ordered Ca$_2$NCl$_{0.5}$I$_{0.5}$ [R-3m], (11-20) face, t$_{film}$ = 3.7 Å
functional: r²SCAN
computed E$_g$^dir: 1.494 eV